Simulation summary

Crystal & Space group & Case & experimental value & Method & Remark & Result \\
\hline
Ba$_{3}$Fe$_{2}$S$_{6}$ & I4/mmm, tetragonal & - & - & r2SCAN & not the ground state & lowest q = 0 optical phonon frequency ν$_{opt}$ (minus sign if imaginary) 43.39 cm^-1 \\
YZrB4 & P6/mmm & - & - & r2SCAN & - & room-temperature resistivity 9.2 micro-ohm cm \\
CdZn$_{2}$S$_{2}$Se & I$\bar{4}$m2, tetragonal & - & - & r2SCAN & - & mean atomic volume 22.5 Å3/atom \\
MoRu & P4/nmm & - & - & LDA & - & mean atomic volume 14.5 Å3/atom \\
wurtzite BP & P63mc & +1.6% uniaxial strain along [0001] & unstrained BP (zinc blende, F-43m): band gap 2.0 eV & CAM-B3LYP & - & calculated band gap 4.72 eV \\
AlB$_{5}$N$_{6}$ & R3, rhombohedral & - & - & r2SCAN & without LO-TO splitting & top zone-centre optical mode 1076 cm^-1 \\
Ba$_{3}$Sc$_{4}$O$_{9}$ & R3, rhombohedral & on the lattice of Ba3Y4O9 & - & GW (G0W0 from r2SCAN) & - & calculated band gap 5.04 eV \\
Ti$_{2}$Ge & P4/nmm, tetragonal & - & - & vdW-DF2 & - & electronic density of states near the Fermi level (within about 0.2 eV) 1.013 states/eV per atom \\
KCN & Pmmn & - & - & PBEsol & - & mean atomic volume 22.2 Å3/atom \\
LiAgInCl3 & Imm2 & - & - & PBEsol & - & mean atomic volume 23.0 Å3/atom \\
CdZn$_{4}$S$_{2}$Se$_{3}$ & R3m, rhombohedral & - & - & LDA & - & ΔE$_{f}$ -0.70 eV atom⁻¹ \\
BaSrAg$_{4}$Ge$_{2}$Si$_{2}$ & Amm2, orthorhombic & - & - & PBEsol & - & lowest q = 0 optical phonon frequency ν$_{opt}$ (minus sign if imaginary) 54.45 cm^-1 \\